Computed values

When K2PdBrF3 (Pmc21) is calculated with r2SCAN+rVV10, the ρ$_{calc}$ is 3.92 g/cm^3, the energy relative to competing phases is 7 meV per atom and the cohesive energy per atom is 3.62 eV per atom.
We ran r2SCAN+rVV10 on monoclinic FeOCl·2H$_{2}$O (P2/c) and found that its ρ$_{calc}$ is 2.58 g/cm^3 and its cohesive energy per atom is 3.85 eV per atom.
When rhombohedral Be$_{2}$As$_{2}$O$_{7}$ (R-3) is calculated with r2SCAN+rVV10, the ρ$_{calc}$ is 3.00 g/cm^3 and the cohesive energy per atom is 4.90 eV per atom.
When hexagonal barium silver antimonide BaAgSb (P6$_{3}$/mmc) is calculated with DFT (PBE), the ρ$_{calc}$ is 6.30 g/cm^3, the energy relative to competing phases is -121 meV per atom and the cohesive energy per atom is 3.17 eV per atom.
When hexagonal scandium niobium nitride ScNbN$_{2}$ (P6$_{3}$/mmc) is calculated with DFT (r2SCAN), the ρ$_{calc}$ is 6.38 g/cm^3, the energy relative to competing phases is -116 meV per atom and the cohesive energy per atom is 6.88 eV per atom.
When tetragonal thallium cadmium selenide Tl$_{2}$Cd$_{3}$Se$_{4}$ (P4$_{2}$/mcm) is calculated with r2SCAN+rVV10, the ρ$_{calc}$ is 6.93 g/cm^3 and the cohesive energy per atom is 2.71 eV per atom.
When NiAs-type titanium monoselenide (P6$_{3}$/mmc) is calculated with DFT (r2SCAN), the ρ$_{calc}$ is 5.83 g/cm^3, the energy relative to competing phases is 34 meV per atom, the cohesive energy per atom is 4.85 eV per atom and the DOS at the Fermi level is 0.56 per eV per atom.
We ran r2SCAN+U on SrPrVO4 (I4mm) and found that its ρ$_{calc}$ is 6.08 g/cm^3 and its energy relative to competing phases is -14 meV per atom.
When rhombohedral barium hexafluoroplatinate (R-3) is calculated with DFT (PBE), the ρ$_{calc}$ is 6.04 g/cm^3, the energy relative to competing phases is -176 meV per atom and the cohesive energy per atom is 4.21 eV per atom.
We ran DFT (r2SCAN) on hexagonal Gd$_{2}$CTe (P6$_{3}$/mmc) and found that its ρ$_{calc}$ is 8.12 g/cm^3, its energy relative to competing phases is -13 meV per atom, its cohesive energy per atom is 5.48 eV per atom and its DOS at the Fermi level is 0.13 per eV per atom.
When tetragonal Pt$_{2}$ZnAl intermetallic (I4/mmm) is calculated with DFT (r2SCAN), the ρ$_{calc}$ is 14.11 g/cm^3, the energy relative to competing phases is 21 meV per atom, the cohesive energy per atom is 4.96 eV per atom and the DOS at the Fermi level is 0.20 per eV per atom.
We ran DFT (PBE) on monoclinic sulfuric acid (C2/c) and found that its ρ$_{calc}$ is 1.66 g/cm^3, its energy relative to competing phases is -29 meV per atom and its cohesive energy per atom is 4.00 eV per atom.
When monoclinic manganese metavanadate (C2) is calculated with DFT (r2SCAN), the ρ$_{calc}$ is 2.04 g/cm^3, the energy relative to competing phases is 76 meV per atom and the cohesive energy per atom is 5.68 eV per atom.
When monoclinic RhPtBi$_{4}$ intermetallic (Cm) is calculated with DFT (r2SCAN), the ρ$_{calc}$ is 12.04 g/cm^3, the energy relative to competing phases is 61 meV per atom, the cohesive energy per atom is 3.56 eV per atom and the DOS at the Fermi level is 0.50 per eV per atom.
We ran r2SCAN+rVV10 on 1T-WTe2 (P-3m1) and found that its ρ$_{calc}$ is 9.35 g/cm^3, its energy relative to competing phases is 240 meV per atom, its cohesive energy per atom is 4.34 eV per atom and its DOS at the Fermi level is 0.28 per eV per atom. As measured, WTe2 (orthorhombic, Pmn21) has a density of 9.43 g/cm³ (298 K).
We ran DFT (r2SCAN) on V2Zn4O (P-3m1) and found that its ρ$_{calc}$ is 7.00 g/cm^3, its cohesive energy per atom is 3.24 eV per atom and its DOS at the Fermi level is 0.15 per eV per atom.